DFT results

a single Mo adatom on the Cu_0.75Zn_0.25 top layer of Cu(100) was studied in RPBE (remark: the same calculation in r2SCAN+rVV10 missed its lab check on metal adatoms; the added element's arrangement is assumed), where its adatom adsorption energy E_ads (gas-phase atom as zero, negative if bound) equals -2.092 eV.
Within rev-vdW-DF2, a single Mo adatom on bare CoSi2(111), ending in a Si-Co-Si trilayer (remark: the same calculation in r2SCAN+rVV10 missed its lab check on metal adatoms) is found to have an adatom adsorption energy E_ads (gas-phase atom as zero, negative if bound) of -6.412 eV.
a single Co adatom on the Ta_0.75Al_0.25 top layer of Ta(110) was studied in DFT-PBEsol (remark: the same calculation in r2SCAN+rVV10 missed its lab check on metal adatoms; the added element's arrangement is assumed), where its adatom adsorption energy E_ads (gas-phase atom as zero, negative if bound) equals -5.458 eV.
isolated Cu_ad on Ir(111) with a 1/4 ML O adlayer was studied in DFT-PBEsol (remark: the same calculation in r2SCAN+rVV10 missed its lab check on metal adatoms; the added element's arrangement is assumed), where its adatom adsorption energy E_ads (gas-phase atom as zero, negative if bound) equals -3.194 eV.
Within DFT-PBEsol, a single Ir adatom on Ru(10-10) (remark: the same calculation in r2SCAN+rVV10 missed its lab check on metal adatoms) is found to have an adatom adsorption energy E_ads (gas-phase atom as zero, negative if bound) of -7.602 eV.
Within r2SCAN+rVV10, one Ru adatom on strained Rh(111) (εxx = εyy = +1.5%) (remark: this method missed its lab check on metal adatoms; functionals disagree on its spin; the slab's magnetism may be an artefact) is found to have an adatom adsorption energy E_ads (gas-phase atom as zero, negative if bound) of -4.658 eV.
a single Ru adatom on monolayer MoS2 under 1.5% of biaxial tension was studied in HSE06+D3(BJ)//r2SCAN+rVV10 (remark: the same calculation in r2SCAN+rVV10 missed its lab check on metal adatoms), where its adatom adsorption energy E_ads (gas-phase atom as zero, negative if bound) equals -2.779 eV.
Within r2SCAN+rVV10, a single N adatom on Ni(111) (remark: not checked against measurements) is found to have an adatom adsorption energy E_ads (gas-phase atom as zero, negative if bound) of -5.101 eV.
Within HSE06+D3(BJ)//r2SCAN+rVV10, a single Cu atom on pristine α-Al2O3(0001) (remark: the same calculation in r2SCAN+rVV10 missed its lab check on metal adatoms) is found to have an adatom adsorption energy E_ads (gas-phase atom as zero, negative if bound) of -1.068 eV.
an isolated Au adatom on Cl-terminated Si(100)-(2×1) (one Cl per dimer atom) was studied in HSE06+D3(BJ)//r2SCAN+rVV10 (remark: the same calculation in r2SCAN+rVV10 missed its lab check on metal adatoms; it lies within the top layers, so is no ordinary adatom), where its adatom adsorption energy E_ads (gas-phase atom as zero, negative if bound) equals -1.742 eV.
a Rh adatom on bare TaC(100) was studied in r2SCAN+rVV10 (remark: this method missed its lab check on metal adatoms), where its adatom adsorption energy E_ads (gas-phase atom as zero, negative if bound) equals -4.727 eV.
Within DFT-PBEsol, a single Cu adatom on the Mo_0.75Ga_0.25 top layer of Mo(110) (remark: the same calculation in r2SCAN+rVV10 missed its lab check on metal adatoms; the added element's arrangement is assumed) is found to have an adatom adsorption energy E_ads (gas-phase atom as zero, negative if bound) of -3.583 eV.